DFT results

crystal & case & theory & P–O nearest-neighbour bond length for charge +3 [angstrom] & phosphorus displacement from the lattice site in the +3 charge state [angstrom] & P–Mg nearest-neighbour bond length for charge +1 [angstrom] & phosphorus displacement from the lattice site in the +1 charge state [angstrom] \\
\hline
normal spinel MgAl$_2$O$_4$ & substitutional P impurity at the O site (P$_{O}$) & DFT (r2SCAN) & 1.75 & 1.15 & 2.36 & 0.58 \\